{"formula": "β-Si3N4 (0001) with surface densities of 6.0 nm⁻² for NH2 and 6.0 nm⁻² for NH", "case": "N atom (in C9H24N3Zr; bonded to 2 C and Zr; one of 3 alike) of the adsorbed product of the step N-H* + Zr(NEtMe)4 → N-Zr(NEtMe)3* + HNEtMe, surface coverage 0.67 nm⁻²", "xc": "PBEsol ΔSCF on r²SCAN+rVV10 geometries", "remark": "its lab check passed, but had no case like this; the product may have lower forms", "binding energy E_b of the nitrogen 1s level with respect to the vacuum level of the surface without adsorbates (calibrated to one measured line) [eV]": 401.38, "nitrogen 1s core-electron binding energy shift (ΔCEBE) from the same level in the substrate [eV]": 0.83}
{"formula": "distorted form of the adsorbate-free c-TaN(100) surface", "case": "N atom (bonded to 2 C and Hf, and to Ta of the surface; N-C 1.47 Å, N-Hf 2.29 Å, N-surface Ta 2.30 Å; one of 2 alike) of intact adsorbed Hf(NMe2)4, surface coverage 0.65 nm⁻²", "xc": "PBEsol ΔSCF on r²SCAN+rVV10 geometries", "remark": "its lab check passed, but had no case like this; the thin slab distorts; the surface is metastable, as it has a lower form; the slab is probably too thin, so it may be 0.4 eV off; the hole is probably overscreened in this small cell", "E_B(N 1s) (E_F = 0, calibrated to one experimental line) [eV]": 399.27, "nitrogen 1s core-electron binding energy shift (ΔCEBE) from the same level in the substrate [eV]": 0.63}